Simulation summary

homogeneous gas-phase protolytic reaction between Ti(OH)2Br2 and H2O producing Ti(OH)3Br and HBr; ωB97X-D3(BJ); Ti-O distance (new bond in the first product) 1.78 Å; Ti-O Mayer bond order (new bond in the first product) 1.12; Hirshfeld charge on the Ti in the first product 0.61 e; H-Br distance (new bond in the second product) 1.42 Å; H-Br Mayer bond order (new bond in the second product) 0.99
the gas-phase protolysis Ti(CH3CH(CH3)O)4 + CH3OH → Ti(CH3CH(CH3)O)3(CH3O) + CH3CH(CH3)OH; ωB97X-D3(BJ); Ti-O distance (reacting bond in the first reactant) 1.80 Å; Ti-O Mayer bond order (reacting bond in the first reactant) 0.97; Hirshfeld charge on the Ti in the first reactant 0.60 e; H-O distance (reacting bond in the second reactant) 0.96 Å; H-O Mayer bond order (reacting bond in the second reactant) 0.98